Calculated properties

When TiNb₂C₃ (space group C2/m, monoclinic) is calculated with isotropic Eliashberg theory in r2SCAN, the superconducting temperature by isotropic Eliashberg theory in r2SCAN is 8.0 K. When Pd₆BH₃ (space group P31m, trigonal) is calculated with isotropic Eliashberg theory in r2SCAN, the superconducting temperature by isotropic Eliashberg theory in r2SCAN is 0.0 K. We ran isotropic Eliashberg theory in r2SCAN on HoYRu₂B₄ (space group Amm2, orthorhombic) and found that its superconducting temperature by isotropic Eliashberg theory in r2SCAN is 11.4 K. When K₂Na₂Ta₃WO₁₂ (space group R3m, rhombohedral) is calculated with isotropic Eliashberg theory in r2SCAN, the superconducting temperature by isotropic Eliashberg theory in r2SCAN is 0.0 K. We ran isotropic Eliashberg theory in r2SCAN on WMo₃Re₄ (space group C2, monoclinic) and found that its superconducting temperature by isotropic Eliashberg theory in r2SCAN is 17.7 K. We ran isotropic Eliashberg theory in r2SCAN on Ba₂Pt₂Au (space group Immm, orthorhombic) and found that its superconducting temperature by isotropic Eliashberg theory in r2SCAN is 0.0 K. We ran isotropic Eliashberg theory in r2SCAN on Ti₃Mo₄C₇ (space group R3̄m, rhombohedral) and found that its superconducting temperature by isotropic Eliashberg theory in r2SCAN is 0.0 K. We ran isotropic Eliashberg theory in r2SCAN on LiLa₂Mg₁₆ (space group R3m, rhombohedral) and found that its superconducting temperature by isotropic Eliashberg theory in r2SCAN is 0.0 K. When Ni₂Be₆Si (space group I4₁/amd, tetragonal) is calculated with isotropic Eliashberg theory in r2SCAN, the superconducting temperature by isotropic Eliashberg theory in r2SCAN is 0.0 K.